Simulation summary

r²SCAN gives an O atom (bonded to 1 In and 2 Ga; 3.81 Å from the defect) at interstitial H (charge +1; as a hydroxyl; nearest metals Ga at 2.3 Å, Zn at 2.5 Å, In at 2.6 Å, Ga at 3.0 Å and In at 3.2 Å) in amorphous In-Ga-Zn oxide (In:Ga:Zn = 2:3:1) (remark: not checked against measurements; a learned potential made the glass; without the cell's charged background, about 0.2 eV higher per unit of positive charge; with the core hole its sign may differ) an O 1s XPS binding energy shift (initial-state approximation) referenced to the mean of all O sites in the defect-free film of 0.62 eV and an initial-state chemical shift of the O 1s XPS binding energy from the same atom's defect-free value of 0.65 eV.

r2SCAN ΔSCF on r2SCAN+rVV10 geometries gives a Zn atom (bonded to 2 C, and to 2 O of the surface) of intact adsorbed ZnEt2 on clean (001) face of HfO$_2$ in the monoclinic phase (surface coverage 0.95 nm⁻²) (remark: not checked against measurements; the surface is metastable, as it has a lower form) a ΔE$_B$(Zn 2p3/2) relative to Zn bonded to 2 C in gas-phase DEZ of -1.57 eV, an initial-state part of the Zn 2p3/2 shift (relative to Zn bonded to 2 C in gaseous ZnEt2) of -0.23 eV and a final-state (screening) part of the Zn 2p3/2 shift (relative to Zn bonded to 2 C in gaseous ZnEt2) of -1.34 eV.

HSE06 ΔSCF predicts that a Hf atom (bonded to 7 O at 2.02 to 2.50 Å and 1 Cl at 2.52 Å; bonded to the added Cl; 0.7 Å into the orthorhombic Hf0.5Zr0.5O2 from the interface) at an O vacancy with added Cl (charge +1; 0.6 Å into the orthorhombic Hf0.5Zr0.5O2 from the interface) in a stack of orthorhombic Hf0.5Zr0.5O2(100) on amorphous SiO2 (remark: atoms' shifts narrowly missed their lab check; one small model of the interface; the alloy is an ordered stand-in; the frozen core made Hf's shifts 21% too large in test molecules) has an E$_B$(Hf 4f, with defect) − E$_B$(Hf 4f, same atom without defect) of 0.64 eV.

RPBE//rev-vdW-DF2 predicts that the reaction Rh(CH2CHCHCH2)(Cp)* → Rh(cyclo[CCHCHCHCH])(CH2CHCHCH2)* + H* on Rh(211) precovered with 7.9 NH per nm² (1.78 nm² surface supercell) (remark: the reactant is unbound in this method, so this means little) has an activation barrier relative to the adsorbed reactant of 2.50 eV.

r²SCAN gives an O atom (bonded to 3 In and 1 Zn; 3.08 Å from the defect) at an O vacancy (charge +2; the missing O was bonded to 2 In, 1 Ga and 1 Zn; nearest metals In at 2.4 Å, In at 2.5 Å, Ga at 2.6 Å, Zn at 2.9 Å and Zn at 3.0 Å) in amorphous 3:2:1 indium-gallium-zinc oxide (remark: such values missed their lab check; a learned potential made the glass; the sign means little, as η is near 1) a ¹⁷O C_Q of -3.74 MHz and a quadrupole asymmetry parameter η of 0.94.

ωB97M-V//PBE0-D3(BJ) predicts that the gas-phase reaction Cr(CO)5(CNMe) → Cr(CO)4(CNMe) + CO (CNMe: methyl isocyanide) (remark: this method missed its lab check) has a Gibbs free energy of reaction at 500 K and 1 bar of 75 kJ mol⁻¹ and a Gibbs free energy of reaction at 700 K and 1 bar of 40 kJ mol⁻¹.

PBEsol on r2SCAN+rVV10 geometries gives a short-circuited Mo(110)/Hf$_{0.5}$Zr$_{0.5}$O$_2$(001)/Mo(110) capacitor with a polar Pca2_1 film (8 cation layers thick, ordered cation sublattice, bcc Mo matched to the film's in-plane cell, single-domain model with abrupt interfaces, polarization taken relative to cubic fluorite, W-substituted first electrode plane at the top interface, polarization pointing away from that interface) (remark: not checked against measurements) a shift in the top-interface electron SBH from the unmodified interface's of -0.05 eV.

rev-vdW-DF2 predicts that an antiparallel bilayer of WSi2N4 sliding from AbBcBbA BaAcAaB to AbBcBbA CbBaBbC stacking (bottom-up stacking notation, uppercase anions) (remark: not checked against measurements; this method probably binds layers somewhat too strongly) has an interlayer binding energy (in AbBcBbA BaAcAaB stacking) of 25.94 meV/Å², a sliding barrier (out of AbBcBbA BaAcAaB stacking) of 39.68 meV per unit cell, a sliding barrier per area (out of AbBcBbA BaAcAaB stacking) of 5.415 meV/Å² and a sliding barrier (out of AbBcBbA CbBaBbC stacking) of 0.54 meV per unit cell.

DD-r2SCAN gives a nearest-neighbor Ge$_\text{C}$–N$_\text{C}$ pair in carbon (C) [#227] (ground-state structure at each charge state q) a relaxation volume for q = +1, E$_F$ at the VBM of 10.4 Å^3, a relaxation volume ΔV$_{rel}$ of the +1 charge state, Fermi energy at the conduction band edge of 11.2 Å^3, a strain derivative of the defect formation energy, dE_f/dε, for biaxial tension in the (001) plane, q = +1, E$_F$ at the VBM of -542 meV/%, a strain sensitivity of the defect formation energy under [110] uniaxial tensile stress, signed minimum over orientations (q = +1, Fermi level at VBM) of -279 meV/% and a maximum strain derivative of the defect formation energy over orientations, uniaxial tension along [110], charge state +1, Fermi level at the VBM of -257 meV/%.

r²SCAN predicts that the 18 Ga atoms in amorphous In-Ga oxide (In:Ga = 3:1) (defect-free, quenched sample 5) (remark: not checked against measurements; a learned potential made the glass) has a site-averaged Ga 1s binding energy shift ΔE$_B$ neglecting final-state effects for the 9 atoms with a first coordination shell of 4 O, relative to the overall Ga average of 0.02 eV and a site-averaged Ga 1s binding energy shift ΔE$_B$ neglecting final-state effects for the 7 atoms with a first coordination shell of 5 O, relative to the overall Ga average of -0.05 eV.

GGA-PBEsol predicts that rock salt AlN with Ga on 8.33% of the cation sites and Y on 8.33% of the cation sites (stress-free, one quasi-random Al40Ga4Y4N48 cell) (remark: not checked against measurements) has an a-axis lattice constant of 4.154 angstrom.

ωB97M-V//ωB97X-D3(BJ) gives the homogeneous gas-phase protolytic reaction between SiCl(CH$_3$)$_3$ and CH$_3$SH producing Si(CH$_3$)$_3$(SCH$_3$) and HCl a ΔH of reaction at 298 K of 50.7 kJ mol⁻¹, a ΔG$_{rxn}$ (100 °C, 1 bar) of 55.2 kJ mol⁻¹, a ΔG$_{rxn}$ (200 °C, 1 bar) of 56.7 kJ mol⁻¹, a ΔG$_{rxn}$ (300 °C, 1 bar) of 58.3 kJ mol⁻¹ and a ΔG$_{rxn}$ (400 °C, 1 bar) of 59.8 kJ mol⁻¹.

r²SCAN gives GaAlAs$_2$:C (P-4m2, [C] = 3.4×10²⁰ cm⁻³, 3.12% of Ga sites) (ordered alloy, neutral dopants in a periodic supercell, undoped r2SCAN lattice parameters, without SOC) (remark: not checked against measurements) a change in VBM energy due to doping, with the host atom cores as reference of -0.004 eV, a spectral weight retained by the valence band edge of 98 %, a projection of the VBM state onto C of 0.2 %, a ΔE$_C$ on doping (host-core aligned) of 0.026 eV, a conduction-band-edge spectral weight after doping of 78 % and a CBM weight on C of 1.0 %.

HSE06-D3(BJ)//r2SCAN+rVV10 gives a neutral Ge atom on In's site in clean InN(0001)-2×2 with In adatoms (1.30 nm² cell) (remark: r2SCAN+rVV10 missed its lab check; the polar slab has an unscreened field) an E$_{seg}$(5→adatom) (negative = favourable) of 0.10 eV, an E$_{seg}$ from atomic layer 5 to a surface-layer site carrying an adatom (negative if favourable) of -0.19 eV, a segregation energy to a threefold site of the outermost atomic layer from the fifth (negative values favor segregation) of 0.44 eV and a third-atomic-layer segregation energy referenced to the fifth atomic layer (negative if exothermic) of -0.38 eV.

LDA on r2SCAN+rVV10 geometries predicts that a short-circuited Ru(0001)/ZrO$_2$(111)/Ru(0001) capacitor with a polar Pca2_1 film (6 cation planes thick, hcp Ru strained to fit the film, abrupt single-domain model, polarization counted from cubic fluorite, with 1 O removed for each outermost cation at its top interface, polarized toward the top interface) (remark: not checked against measurements; includes any change in the interface's reconstruction) has an energy relative to the stoichiometric interface (O$_2$ reference at 0 K, uncorrected) of 4.47 eV per O removed.

r²SCAN predicts that an ordered alloy with Li on 1 of 16 W sites in W [Im-3m] (neutral W15Li cell of symmetry Pm-3m, in tension along [100], other stresses relaxed) has a true stress in tension at 1% strain of 3.68 GPa, a true stress in tension at 2.5% strain of 8.74 GPa, a true stress in tension at 5% strain of 16.1 GPa, a true stress in tension at 7.5% strain of 21.7 GPa, a true stress in tension at 10% strain of 25.2 GPa and a true stress in tension at 12.5% strain of 27.2 GPa.

HSE06 on r2SCAN geometries predicts that a Zn atom (bonded to 4 O; 3.82 Å from the defect) at an O vacancy (charge 0; the missing O was bonded to 2 In and 1 Zn; nearest metals Zn at 1.2 Å, In at 1.9 Å, In at 2.1 Å, Zn at 3.2 Å and Zn at 3.4 Å) in amorphous indium-zinc oxide (1:3 In:Zn) (remark: such values missed their lab check; a learned potential made the glass) has a ⁶⁷Zn NMR quadrupolar coupling parameter C_Q of 30.0 MHz.

transition-state theory on rev-vdW-DF2 with r2SCAN+rVV10's prefactor gives a lone Pt adatom on biaxially stretched single-layer WS$_2$ (1.5% tensile strain) (remark: the same calculation in r2SCAN+rVV10 missed its lab check on barriers) a site-to-site jump frequency per path along the easiest direction at 25 °C of 980 s⁻¹, a site-to-site jump frequency per path along the easiest direction at 100 °C of 90000 s⁻¹, a site-to-site jump frequency per path along the easiest direction at 250 °C of 1.6e+07 s⁻¹ and a site-to-site jump frequency per path along the easiest direction at 400 °C of 2.7e+08 s⁻¹.

r2SCAN + one-dimensional multiphonon theory with HSE06 coupling predicts that Au on Si's site next to Ga on Si's site in diamond cubic Si [Fd-3m] (net spin 2 μB at charge 0 and 1 μB at charge -1) (remark: the spin is unsure; from an extrapolated curve; other routes probably dominate; such values missed their lab check badly, and real capture can be far faster) has a direct multiphonon electron capture cross-section at 300 K, charge state 0 of 5.1e-19 cm².

r2SCAN on HSE06 geometries predicts that Cu$_\text{Si}$ in 3C-silicon carbide (3C polytype, charge 0, spin 3/2, about Td symmetry, nucleus: Si with 4 C at 1.89 Å, 5.34 Å from the atom with the most spin, mean of 12 alike) (remark: the isotropic part lacks core polarization) has a ²⁹Si a$_{iso}$ of 1.04 MHz and an anisotropic part b of the silicon-29 hyperfine interaction (where A∥ = a + 2b) of -0.12 MHz.

r²SCAN predicts that interfacial Mo in the Ir(111)/Si$_3$N$_4$(0001) coincidence interface (beta polymorph of Si$_3$N$_4$) (solute coverage 1 atom per 1.60 nm², 25:3 coincidence cell, 30° rotation, Si$_3$N$_4$ strained 3.2% and 3.2%) (remark: this method missed its lab check; an idealized interface, with no sites tried inside the Si3N4; the fracture surfaces are metastable; includes a transfer of charge that parted faces wouldn't have) has a change in ideal work of separation per segregant atom, Rice-Wang thermodynamic model, segregant on the Si$_3$N$_4$ fracture surface (negative if embrittling) of 2.67 eV and a change in ideal work of separation per unit area on solute segregation, solute remaining on the Si$_3$N$_4$ surface of 0.27 J/m^2.

HSE gives an O vacancy near the interface of SiO2 on 4H-SiC(1-100) (3.1 Å into the amorphous SiO2 from interface 1, at a site bonded to 2 Si, Fermi level at the VBM of 4H-SiC, against O2 molecules) (remark: one site in one model; not checked against measurements) a formation energy (q = 0) of 5.70 eV.

rev-vdW-DF2 gives the band of the antisymmetric N-H stretch of weakly hydrogen-bonded NH2 bonded to Si (3 modes per cell) at the reacting site before the step N-H* + Mo(NtBu)2(NMe2)2 → N-Mo(NtBu)2(NMe2)* + HNMe2 on (0001)-oriented β-Si$_3$N$_4$ with 6.0 NH$_2$ and 6.0 NH surface species per nm² (1.5 nm² supercell) (remark: not checked against measurements) an infrared band strength per cell for out-of-plane polarisation of 11 km/mol.

r2SCAN molecular dynamics predicts that the recoil ejection of TiO2 from the surface of initially bare TiN(100), then modified (added O: 5.6 per nm²) (kick along the outward normal to the group TiO2 as a whole with ligands that it shared with its neighbours, which has 2 Ti-N and 2 O-Ti bonds to the surface and whose Ti lies 1.04 Å below the highest atom, 0.71 nm² cell at 0 K) (remark: not checked against measurements; the threshold for a recoil of one of its atoms alone could be quite different) has a threshold energy for recoil ejection of 16.3 eV and a recoil threshold energy normalised by the frozen-atom removal energy of 1.37.

HSE gives Cr$_\text{Pb}$ in galena (lead(II) sulfide) a distance between Cr and its nearest neighbor S in the +1 charge state of 2.49 angstrom, an off-center displacement of Cr (charge state +1) of 0.00 angstrom, a distance between Cr and its nearest neighbor S in the 0 charge state of 2.58 angstrom and an off-center displacement of Cr (charge state 0) of 0.00 angstrom.

LAK on r2SCAN geometries gives a Ga atom (neighbours O at 1.91, 1.96, 1.97, 1.98 and 2.18 Å; H at 1.76 Å; nearest metal Zn at 2.91 Å; 1.76 Å from the defect) at interstitial H (charge -1; as H on metal; nearest metals Ga at 1.8 Å, In at 1.9 Å, Zn at 3.0 Å, In at 3.4 Å and In at 3.4 Å) in amorphous In-Ga-Zn oxide (In:Ga:Zn = 3:1:1) (remark: such values missed their lab check; a learned potential made the glass; usually not the lowest form at this charge) a ⁷¹Ga quadrupole coupling constant (C_Q) of 12.8 MHz and a quadrupole asymmetry parameter η of 0.39.

detailed balance with unit sticking on rev-vdW-DF2 predicts that MeC(NMe)NHMe on the Al/Ru-terminated RuAl(110) surface (HMe-amd: N,N'-dimethylacetamidine) (remark: this method missed its lab check on binding energies) has a log10 k$_{des}$ (s⁻¹) at 200 °C of -1.3, a log10 k$_{des}$ (s⁻¹) at 300 °C of 2.4 and a log10 k$_{des}$ (s⁻¹) at 400 °C of 4.9.

HSE predicts that Co$_\text{In}$ in ordered In$_{0.25}$Al$_{0.75}$P [#215] (ordered phase of the alloy) (remark: less sure for a partly filled d or f shell; the host's gap may be too narrow; this method missed its lab check) has a (0/-) thermodynamic transition level above the valence band edge of 0.30 eV and a (0/-) thermodynamic transition level below the conduction band edge of 2.10 eV.

harmonic transition-state theory on optB88-vdW//rev-vdW-DF2 gives the fragmentation of surface-bound Al(CH$_3$)$_3$ into surface-bound Al(CH$_3$)$_2$ and CH$_3$ on the (10$\bar{1}$5) face of ruthenium initially covered by 7.4 CH$_3$/nm² (1.35 nm² surface supercell) (remark: the same calculation in rev-vdW-DF2 missed its lab check on clean surfaces' barriers; the layer rearranges into a higher form than its reference, and a lower one may exist; any barrier to entering the layer is left out; may be too fast, as any rise to the separated fragments isn't counted) a log10 of the reactive sticking coefficient at 300 °C, neglecting site blocking by the layer of -0.7.

HSE06-D3(BJ)//r2SCAN+rVV10 predicts that the reaction O-H* + (O)2Ti(OiPr)2* → (O)3Ti(OiPr)* + iPrOH (later ligand exchange; following O-H* + Ti(OiPr)4 → O-Ti(OiPr)3* + iPrOH and then O-H* + O-Ti(OiPr)3* → (O)2Ti(OiPr)2* + iPrOH; the grafted Ti is bonded to two O and one OH of the surface) on hydroxylated α-Al2O3(0001), with 15.3 bridging OH per nm² (1.37 nm² cell) (remark: not checked against measurements) has an E(separated products) − E(initial state) of 0.63 eV, a reaction energy to the adsorbed products, before desorption of 0.21 eV and an energy change on desorption of the product molecule (adsorbed → gas) of 0.42 eV.

PBEsol on HSE06 geometries predicts that Re on Ga's site in β-Ga2O3 [C2/m] (charge +1, spin 3/2, on the Ga site with 6 O at a mean 2.00 Å, about Cs symmetry, nucleus: Ga with 4 O at 1.82 to 1.85 Å, 3.39 Å from the atom with the most spin, mean of 2 alike) has a ⁶⁹Ga quadrupolar coupling constant C$_Q$ of -20.5 MHz and a net spin within the atom's Voronoi cell of 0.008 electrons.

r²SCAN predicts that diffusion of the pair of substitutional Cu and a vacancy on Al sites along the Σ3 (111)[1$\bar{1}$0] symmetric tilt grain boundary in CsCl-type RhAl (remark: not checked against measurements) has a migration activation energy E$_a$,m parallel to [1$\bar{1}$0] of 2.20 eV, a migration activation energy E$_a$,m parallel to [11$\bar{2}$] of 2.20 eV, a minimum migration barrier over directions, relative to the bulk value of -0.28 eV and a migration barrier in the easiest direction minus the bulk's, plus the segregation energy of -0.96 eV.